{"formula": "amorphous In-Ga-Zn oxide (In:Ga:Zn = 1:4:1)", "case": "Ga atom (bonded to 4 O; 2.33 Å from the defect) at an O vacancy holding two H (charge +2; as one H on metal and a hydroxyl; the missing O was bonded to 2 Ga and 1 Zn; nearest metals Ga at 1.9 Å, Ga at 2.2 Å, Zn at 2.6 Å, Ga at 3.0 Å and Ga at 3.6 Å)", "xc": "DFT (r2SCAN)", "remark": "such values missed their lab check; a learned potential made the glass; the sign means little, as η is near 1", "C_Q(⁷¹Ga) [MHz]": 21.1, "ηQ": 0.97}
{"formula": "amorphous indium gallium zinc oxide with an atomic ratio of In:Ga:Zn = 10:1:1", "case": "O atom (bonded to 2 In, 1 Ga and 1 Zn; 3.93 Å from the defect) at interstitial H (charge +1; as a hydroxyl; nearest metals In at 2.6 Å, In at 2.6 Å, Zn at 2.7 Å, In at 2.8 Å and In at 3.3 Å)", "xc": "HSE06 on r2SCAN geometries", "remark": "such values missed their lab check; a learned potential made the glass", "¹⁷O C_Q [MHz]": -3.56}
{"formula": "Ge(111):H (1 H per top Ge)", "case": "etch step (*Ge)GeF3 + HF(g) + H2O(g) → *GeH + GeF4(g) + H2O(g) (HF breaking the last Ge-Ge back bond, with H2O as the proton's relay; once the site has reacted with 2 HF), simulation cell of 1.25 nm²", "xc": "HSE06-D3(BJ)//r2SCAN+rVV10 with a ωB97M-V cluster correction", "remark": "not checked against measurements; a better way to the gas may need less; may include the relief of strain in an etched pit; other bonds change too; the product probably lies well above its usual form", "product desorption energy (total for both gas molecules) [eV]": 0.91}
{"formula": "the gas-phase protolysis TaI5 + H2O2 → Ta(OOH)I4 + HI", "xc": "transition-state theory with Eckart tunneling on ωB97M-V//ωB97X-D3(BJ)", "remark": "this method missed its lab check on rates", "log10 of the reaction efficiency k/k_coll at 100 °C in the high-pressure limit": -8.2, "log10 of the reaction efficiency k/k_coll at 200 °C in the high-pressure limit": -7.7, "log10 of the reaction efficiency k/k_coll at 300 °C in the high-pressure limit": -7.3, "log10 of the reaction efficiency k/k_coll at 400 °C in the high-pressure limit": -6.9}
{"formula": "indium gallium oxide (amorphous, 1 In per 2 Ga)", "case": "O atom (bonded to 1 In and 3 Ga at 1.94 to 2.29 Å), melt-quench model no. 3, without defects", "xc": "DFT (r2SCAN)", "remark": "such values missed their lab check; a learned potential made the glass", "¹⁷O C_Q [MHz]": 3.17, "ηQ": 0.41}
{"formula": "beta-Si3N4", "sg": "P63/m", "case": "Hf on Si's site next to P on Si's site, in its lowest form at each charge", "xc": "DD-r2SCAN", "remark": "its two charges lie on unlike sites or axes; not checked against measurements", "(-1/-3) transition level above the valence band [eV]": 5.19, "pressure coefficient of the energy separation from the VBM up to the (-1/-3) level [meV/GPa]": 7, "∂(E_CBM − ε(-1/-3))/∂P [meV/GPa]": 7}
{"formula": "a shorted capacitor of polar (Pca21) Hf0.5Zr0.5O2 (001) between Ti-ended TiN(111) electrodes", "case": "8 cation planes thick, ordered alloy, rock-salt TiN strained to fit the film, single domain, polarization counted from cubic fluorite, with Al in place of all the outermost cations and 1/2 O removed for each outermost cation at its top interface", "xc": "TASK on r2SCAN+rVV10 geometries", "remark": "not checked against measurements; an interface reacted; such voltages were far off in lab checks, mostly with the wrong sign", "built-in bias from the top-minus-bottom electron barrier difference at zero electric displacement [V]": 0.47}
{"formula": "reactant complex (RC) for the ligand-exchange reaction SnH(CH3)3 + BH3 → SnH2(CH3)2 + BH2CH3 in the gas phase", "case": "spin-zero state", "xc": "r2SCAN-D4//ωB97X-D3(BJ)", "remark": "not checked against measurements", "enthalpy relative to the separated reactants at 298 K [kJ mol⁻¹]": -92.4}
{"formula": "unsupported (010) nanosheet comprising 6 cationic layers of orthorhombic Pca21-HfO2", "case": "polar axis c, 2×1 cell, bare, doped with 2 N for O and 1 O vacancy per 53 Å² cell, dopants in the second cation layer at the face with the higher vacuum level before doping", "xc": "LDA on r2SCAN+rVV10 geometries", "remark": "the same calculation in r2SCAN+rVV10 missed its lab check; the doped film is only metastable with the dopants in the middle; includes a rearrangement of a face with the dopants in the middle", "energy change on dopant segregation from the middle of the slab (negative if energetically preferred) [eV per N]": -0.068}
{"formula": "Σ3 (112)[1-10] symmetric tilt CSL boundary in CsCl-type RhAl with Rh substituted by S", "case": "solute on the most highly compressed Rh site, 0.87 nm² of boundary per solute atom", "xc": "DFT (r2SCAN)", "remark": "not checked against measurements", "impurity segregation energy with respect to a substitutional lattice site in bulk RhAl (negative if bound) [eV]": -0.61}
{"formula": "the reaction SiHBr3* → SiBr3* + H* on Si-terminated Mo5Si3(110)", "xc": "rev-vdW-DF2", "remark": "the saddle is mainly another motion than the bond's breaking", "transition-state Si–H bond length for the bond being broken [angstrom]": 1.57, "ν_imag of the transition state (magnitude, slab frozen) [1/cm]": 105, "net QTAIM charge on the adsorbate in the transition state [e]": -0.13, "zero-point energy correction to the forward activation energy [eV]": -0.02}
{"formula": "gaseous SbHBr", "case": "name: bromohydridoantimony", "xc": "binary-encounter-Bethe (BEB) theory on G0W0 levels//ωB97X-D3(BJ)", "remark": "not checked against measurements", "total EI cross section (10 eV) [Å²]": 0.248, "total EI cross section (12 eV) [Å²]": 1.09, "total EI cross section (15 eV) [Å²]": 3.04, "total EI cross section (20 eV) [Å²]": 5.60, "total EI cross section (30 eV) [Å²]": 8.48, "total EI cross section (50 eV) [Å²]": 9.97}
{"formula": "(111) crystal plane of beta-phase PbF2, as a surface", "case": "reaction Pb* + 2 F* + 2 SiBr4(g) → Pb vacancy + PbBr2(g) + 2 SiFBr3(g) at a top Pb atom (originally bonded to 7 F), surface area of 1.35 nm² per cell", "xc": "RPBE//r2SCAN+rVV10", "remark": "r2SCAN+rVV10 missed its lab check on which materials etch; may include a rearrangement of the surface; the vacancy's form may be peculiar to r2SCAN+rVV10", "overall ΔE per removed atom [eV]": 0.89}
{"formula": "bixbyite diindium trioxide", "sg": "Ia-3", "case": "technetium atom occupying an indium lattice site (Tc_{In}), charge +3, spin 1/2, on the In site with 6 O at a mean 2.19 Å, about C2 symmetry, nucleus: In with 5 O at 2.08 to 2.20 Å, 3.48 Å from the atom with the most spin, mean of 2 alike", "xc": "hybrid DFT (HSE06)", "remark": "the isotropic part lacks core polarization", "indium-115 isotropic HFC constant [MHz]": 23.3, "axial component of the ¹¹⁵In hyperfine tensor, (A∥ − a_iso)/2 [MHz]": 0.76}
{"formula": "HF/hexagonal La2O3(0001) at 3.3 HF nm⁻², from the clean surface", "case": "removal of one surface atom as H2O(g), surface area of 1.20 nm² per cell", "xc": "HSE06//r2SCAN+rVV10", "remark": "not checked against measurements; a rebuilt layer, which a real surface needn't reach; an upper bound", "ΔE_removal at the most favorable site found, with any ligands drawn from the surface [eV]": 2.24}
{"formula": "clean ZrN(100)", "case": "ordered monolayer of the carboxylic acid C13H26O2 (R-COOH → RCOO* + ½ H2, R = dodecyl), 4.77 molecules per square nanometre, with 1 in the computational cell", "xc": "BEEF-vdW on rev-vdW-DF2 geometries", "remark": "this kind of calculation missed its lab check; such changes were mostly too negative", "work function shift relative to the uncoated surface [eV]": 0.24}